Simulation summary

## TiRuBi2O8 (Amm2)
rSCAN results
density of electronic states g(E) within roughly 0.4 eV on either side of the Fermi level: 0.375 states/eV per atom

## fluorite-type PtAl2
r2SCAN+SOC results
density of electronic states g(E) within roughly 0.4 eV on either side of the Fermi level: 0.371 states/eV per atom

## TaCo6Al5 (Cmmm), neutral point defect V(Co) (8-fold site), 36-atom cell
DFT (PBEsol) results
density of electronic states g(E) within roughly 0.4 eV on either side of the Fermi level: 0.567 states/eV per atom
spin polarization near EF: 11.50 %
net magnetic moment of the simulation cell (spin only): 3.329 μB
largest single-site spin moment (m_max): 0.408 μB

## Rh3Te8 (R-3), point defect Se(Te) (4-fold site), 1 in 24
MVS results
density of electronic states g(E) within roughly 0.4 eV on either side of the Fermi level: 0.305 states/eV per atom

## Nb2Ru (P-3m1), neutral point defect V(Nb) (next to 2 Nb and 6 Ru), 54-atom cell
r2SCAN+SOC results
density of electronic states g(E) within roughly 0.4 eV on either side of the Fermi level: 0.561 states/eV per atom

## Cu2ZnSnSe3Te (Cm)
hybrid DFT (HSE06) results
density of electronic states g(E) within roughly 0.4 eV on either side of the Fermi level: 0.018 states/eV per atom

## NbRuGe (P-6m2), neutral Ru-on-Ge antisite, 36-atom cell
DFT (r2SCAN) results
density of electronic states g(E) within roughly 0.4 eV on either side of the Fermi level: 0.611 states/eV per atom

## TaS2 (R-3m), point defect Bi(S) (site 1 of 2), 1 in 16
rev-vdW-DF2 results
density of electronic states g(E) within roughly 0.4 eV on either side of the Fermi level: 0.485 states/eV per atom

## YScAgIn (F-43m), neutral Ag vacancy, 32-atom cell
r2SCAN+SOC results
density of electronic states g(E) within roughly 0.4 eV on either side of the Fermi level: 0.736 states/eV per atom

## ordered ScAs0.25Sb0.75 (Cmmm)
DFT (r2SCAN) results
density of electronic states g(E) within roughly 0.4 eV on either side of the Fermi level: 0.163 states/eV per atom

## La4RuCu2Au (Pmm2)
DFT-LDA results
density of electronic states g(E) within roughly 0.4 eV on either side of the Fermi level: 0.832 states/eV per atom

## Zr5Sc3Si (Fmm2)
rVV10 results
density of electronic states g(E) within roughly 0.4 eV on either side of the Fermi level: 1.295 states/eV per atom

## Ag9Cu (P2/m)
r2SCAN+SOC results
density of electronic states g(E) within roughly 0.4 eV on either side of the Fermi level: 0.245 states/eV per atom

## ScCu9Al2 (C2/m), neutral point defect V(Cu) (7-fold site), 36-atom cell
r2SCAN+D3(BJ)-ATM results
remark: doubtful: a label or description may not fit the structure that was computed
density of electronic states g(E) within roughly 0.4 eV on either side of the Fermi level: 0.422 states/eV per atom

## Nb2Zn3Ga (R-3m), neutral Ga-on-Nb antisite, 24-atom cell
hybrid DFT (HSE06) results
density of electronic states g(E) within roughly 0.4 eV on either side of the Fermi level: 0.333 states/eV per atom

## Hf2WSi3C6 (P3m1), point defect Ga(Si) (site 2 of 3), 1 in 9
DFT (r2SCAN) results
density of electronic states g(E) within roughly 0.4 eV on either side of the Fermi level: 0.172 states/eV per atom